## Co (space group Fm-3m), Ar_i, ferromagnetic, energetically preferred site, Ar with 4 Co neighbors
RPBE results
shortest Ar-Co distance: 2.10 Å
distance of Ar from the nearest ideal Co site: 1.54 Å